First-principles data

Compound & Space group & Theory & Remark & Energy of mixing from HfZrS4 and SnZrS4 in the P2/m structure [meV/atom] \\
\hline
HfSnZr$_{2}$S$_{8}$ & P2/m, monoclinic & LDA (VWN) & doubtful: it includes the strain energy of another functional's geometry & 17.45 \\